Calculated properties

r2SCAN+rVV10 predicts that a free-standing (101) film of 8 cation layers cut from polar orthorhombic (Pca21) ZrO2 (polar axis c, with 3 H2O taken up on each face and 1 × (H⁺ taken off on the positive face and H⁺ added on the negative face) per 37 Å² cell) (remark: not checked against measurements) has an avg. H2O–cation bond length (H2O bound to 1 cation, negative polar face) of 2.37 Å and a mean net charge from Bader analysis of H2O with 1 cation neighbour on the polarisation's negative face of 0.00 e.